Calculated properties

formula  space group  case  method  remark  result
slab model of the monoclinic Hf₀.₅Zr₀.₅O₂ (001) surface (P21/c, free-standing, 8 cation layers)  -  Hf and Zr in alternate planes, bare  HSE06 on r2SCAN+rVV10 geometries  not checked against measurements; the k-mesh can miss a band edge  IP (surface with the higher vacuum level) 8.01 eV; IE (lower-E_vac face) 7.85 eV; electron affinity referenced to the higher of the slab's two vacuum levels 3.13 eV; electron affinity (E_vac − E_C), lower-E_vac surface 2.96 eV; calculated electronic band gap (counting any surface states) 4.89 eV
4H-SiC  P63mc  Ag on Si's site, in its lowest form at each charge  DFT-r2SCAN  not checked against measurements  P_min (q = 0), lowest principal value of the elastic dipole tensor P_ij (P > 0 for expansion) 12.3 eV; median of the three elastic dipole tensor eigenvalues for the defect with charge 0 (positive when the crystal tends to expand) 12.3 eV; P_1 in the 0 charge state (elastic dipole principal values ordered P_1 ≥ P_2 ≥ P_3, positive for dilatation of the crystal) 12.6 eV
wurtzite gallium mononitride  -  vacancy–H defect pair (Va_Ga–Hᵢ), charge +1, spin 3/2, about Cs symmetry, nucleus: Ga with 4 N at 1.93 to 1.94 Å, 1.94 Å from the atom with the most spin, mean of 2 alike, the lower in isotropic coupling's size of 2 such  DFT-HSE06  a state with opposed spins is lower; the ground state is unsure; the isotropic part lacks core polarization  gallium-69 contact hyperfine constant -35.1 MHz; b(⁶⁹Ga) (axial hf term, A∥ = a + 2b) -0.34 MHz
gas-phase dissociative electron attachment e⁻ + Si(NEt2)(OMe)3 → Si(OMe)3⁻ + NEt2  -  -  PBE0-D3(BJ)//ωB97X-D3(BJ)  not checked against measurements  thermochemical threshold E_th(0 K) 2.82 eV
N(Si)2 dangling-bond defect near the interfaces of Si₃N₄ with the polar faces of GaN  -  1.8 Å into the amorphous Si3N4 from interface 2, the N face, (000-1), of GaN against Si3N4, total charge +1, reaction: among the atoms of N-H + H on an anion, a step that breaks N-H, N-Si and N-H and forms N-H, N-Si and N-H  DFT-HSE06  one path at one site in one model; not checked against measurements  reactant-state energy relative to the separated neutral dangling bond, H₂ gas molecule and hole at the top of the GaN valence band -4.84 eV; energy of the final state with respect to the bare neutral dangling bond, a free H₂ molecule and a hole at the GaN valence band maximum -5.77 eV
Sn-doped InGaZnO₄ (R3m, 11.1% of In sites substituted, 1.4×10²¹ cm⁻³)  -  crystal with Ga and Zn in separate layers, periodic array of neutral dopants, at the undoped r2SCAN lattice, no spin-orbit coupling  LAK on r2SCAN geometries  the same calculation in HSE06 missed its lab check  calculated band gap change of the undoped host at the same electron concentration in a jellium background 0.017 eV; blue shift of the absorption edge of the undoped host at the same electron concentration in jellium 1.343 eV; optical effective mass for the same electron doping modelled by a uniform neutralising background instead of dopants 0.465 m_0; unscreened plasma frequency of the undoped host with the same number of electrons in a jellium background 2.01 eV
slab model of the monoclinic HfO₂ (1̄01) surface (P21/c, free-standing, 8 cation layers)  -  at -1.5% biaxial strain, bare  one-shot HSE06 on r2SCAN+rVV10 orbitals and geometries  not checked against measurements; the k-mesh can miss a band edge  mean ionization potential (IP) of the top and bottom surfaces 7.41 eV; electron affinity averaged over both surfaces 1.88 eV; calculated electronic band gap (counting any surface states) 5.53 eV
bare Si(001)-2×1  -  band of the symmetric C-H stretch of CH3 bonded to Si (one mode per cell) at the reacting site after the step SiH3CH3(g) → SiH2CH3* + H* (at the two atoms of one dimer (bare Si and bare Ge)), 2.4 nm² cell  rev-vdW-DF2  not checked against measurements; the product may have lower forms  integrated IR absorption intensity per cell, polarised along the surface normal 0.0 km/mol
single K adatom on a free-standing pristine 1H-NbS₂ monolayer  -  at the transition state for passing through  rev-vdW-DF2  -  vertical distance from the sheet midplane 0.39 angstrom; QTAIM charge of K 0.68 e; atomic moment of potassium by Hirshfeld analysis 0.00 μ_B; total magnetization 0 μ_B; d_min(K–S) 2.69 angstrom; d_min(K–Nb) 3.08 angstrom
Y,Ta co-doped antipolar orthorhombic Pbca ZrO₂ with 6.25% Y and 6.25% Ta on the cation sites  -  stress-free, one quasi-random Zr28Y2Ta2O64 cell  DFT (LDA)  not checked against measurements  shortest lattice parameter of the pseudocubic cell 4.994 angstrom; intermediate-length cell edge in the pseudocubic setting 5.038 angstrom; longest pseudocubic lattice parameter 5.212 angstrom
loss of one H atom from adsorbed CH₃C(C)CH to the Ru(0001) surface, leaving CH₃C(C)C* and H*  -  -  r2SCAN+rVV10//rev-vdW-DF2  the same calculation in rev-vdW-DF2 missed its lab check  barrier height from the adsorbed reactant to the transition state 0.65 eV
Br atom transfer from adsorbed SiBrI₂ to the Si-terminated TaSi₂(101̄2) surface, leaving SiI₂*  -  -  harmonic transition-state theory on r2SCAN+rVV10//rev-vdW-DF2  the same calculation in rev-vdW-DF2 missed its lab check on barriers  log10(k_f/s⁻¹) at 200 °C 9.4; log10(k_f/s⁻¹) at 300 °C 10.0; log10(k_f/s⁻¹) at 400 °C 10.3; log₁₀(k_−1/s⁻¹), reverse step, per site with θ = 1 for each reacting adsorbate, T = 300 °C 6.4
IrF₆* + SiCl₃* → IrF₅* + SiCl₃F* on the Si-terminated IrSi(011) surface (b < a < c)  -  -  r2SCAN+rVV10//rev-vdW-DF2  the same calculation in rev-vdW-DF2 missed its lab check; only an estimate, as no saddle converged; further bonds break past the saddle  energy barrier measured from the isolated adsorbed reactants 0.22 eV
RuCl₂(CO)₃ + SiH₄ → Ru(SiH₃)Cl(CO)₃ + HCl (silylation, gas phase)  -  -  r2SCAN-D4//ωB97X-D3(BJ)  not checked against measurements  enthalpy of reaction at 298 K -23.2 kJ/mol
amorphous Si3N4 with 4.3 NH2 and 4.3 NH per nm²  -  reaction Ru(C6H6)(chd) → Ru(C6H6)* + chd (Ru(C6H6)(chd) = (benzene)(1,3-cyclohexadiene)ruthenium) at a full inhibitor layer of acetic acid (bound by AcOH + NH2* → C2H3O2* + NH3; 4.3 per nm²), 1.16 nm² cell, gas at 10 Pa  transition-state theory on r2SCAN+rVV10  not checked against measurements; from a constrained structure, not a true saddle; its edge-sharing tetrahedra may be unusually reactive; one patch of a glass that a learned potential made; the constraint may raise the top; the slab has a lower form; the true top may be higher; with estimated vibrations  log10 of the prefactor of the reaction from the adsorbed state in s⁻¹ at 250 °C 13.3; log10 of the rate constant from the adsorbed state in s⁻¹ at 250 °C -23.5
gaseous Co(MeCp)  -  name: (methylcyclopentadienyl)cobalt  ωB97X-D3(BJ)  -  shortest center-to-ligand Co-C distance 2.116 angstrom; longest center-to-ligand Co–C distance 2.122 angstrom
bare (111) face of copper  -  reaction [C4H10O3P]* + HfCp(NMe2)3 → NMe2* + [C4H10O3P]Hf(C5H5)(NMe2)2* (HfCp(NMe2)3 = (cyclopentadienyl)tris(dimethylamido)hafnium) at a full inhibitor layer of butylphosphonic acid (bound by BuPO3H2 → PC4H10O3* + ½ H2; 5.4 per nm²), 1.48 nm² cell, gas at 10 Pa  transition-state theory on r2SCAN+rVV10  not checked against measurements; a higher saddle may lie on the way; a product has no bond to the surface, and might desorb; a surface atom is drawn up, over an unknown barrier; an inhibitor lifts off the surface, over an unknown barrier; from a constrained structure, not a true saddle; the true top may be higher; with estimated vibrations  decadic logarithm of the reverse reaction rate constant, k in s⁻¹, at 250 °C 11.8
Ga₂O₃ (gallium sesquioxide)  No. 12  β-gallia-type structure, axes b < c < a, β = 104°, in hydrostatic tension  DFT-r2SCAN  past the first instability in r2SCAN  stiffness of the softest long-wavelength acoustic mode at 4% mean linear strain -10.4 GPa; stiffness of the softest long-wavelength acoustic mode at 4.5% mean linear strain -4.9 GPa
initially bare rutile-phase TiO₂(110) with O replaced by Br (2 Br per O) at an areal density of 2.6 O nm⁻²  -  1.15 nm² cell  r2SCAN+rVV10  a rebuilt layer, which a real surface needn't reach; sensitive to the slab's thickness  valence-band maximum (VBM) of the upper half-slab on the absolute vacuum scale -7.45 eV; LUMO level of the upper half of the slab relative to vacuum -5.86 eV
gas-phase reaction HfCl3(OiPr) → HfCl2(OiPr) + Cl  -  -  PBE0-D3(BJ)  -  initial-state Hf-Cl bond length for the ligand that is lost 2.328 angstrom; sum of Wiberg-Mayer bond orders to the leaving ligand 1.00; reciprocal of the compliance constant of the bond that breaks 242 N/m; Bader fragment charge of the leaving ligand before dissociation -0.65 e; electronic dissociation energy to frozen fragments 537 kJ/mol
InGaZnO₄ in a low-density amorphous state at 5.53 g/cm³  -  O atom (bonded to 1 In, 1 Ga and 1 Zn; 2.83 Å from the defect) at an O vacancy (charge +2; the missing O was bonded to 2 In, 1 Ga and 1 Zn; nearest metals Zn at 2.2 Å, In at 2.5 Å, In at 2.6 Å, Ga at 3.0 Å and Ga at 3.3 Å)  DFT-r2SCAN  such values missed their lab check; a learned potential made the glass; includes a lasting rearrangement of the glass  ¹⁷O quadrupole coupling C_Q (eQV_zz/h) 5.45 MHz; quadrupolar asymmetry parameter η_Q 0.76
bare (110) face of molybdenum  -  trimethylaluminium adsorbed, 1.12 nm² cell  optB88-vdW//r2SCAN+rVV10  not checked against measurements; a lower, reacted state exists  non-dissociative adsorption energy (negative if bound) -1.76 eV
MoO₂Cl₂_ad on the Si-terminated (112) facet of tetragonal MoSi₂ in the presence of 16.9 preadsorbed silicon atoms per nm²  -  1.24 nm² cell  rev-vdW-DF2  this method missed its lab check on clean surfaces; the surface itself rearranges; the layer rearranges into a lower form than its reference; an adsorbed state may be short-lived; the layer has a lower arrangement that the search missed  adsorption energy penalty vs. the clean surface (positive = weaker binding) 0.67 eV
disordered RuO2 layer on Ru(0001), with 3.8 OH per nm² (a model of ruthenium's native oxide)  -  reaction Ru(tmm)(CO)3 → Ru(tmm)(CO)2* + CO (Ru(tmm)(CO)3 = tricarbonyl(trimethylenemethane)ruthenium) at a full inhibitor layer of butanethiol (bound by BuSH + OH* → C4H9S* + H2O; 3.8 per nm²), less one molecule per cell,, 1.57 nm² cell  r2SCAN+rVV10  a spectator ligand has slipped on or left its metal; an unconfirmed saddle; one patch of a glass that a learned potential made; the reference layer relaxed to a lower form  TS bond length of the reacting Ru–O pair 2.20 angstrom; TS bond length of the reacting Ru–C pair 2.09 angstrom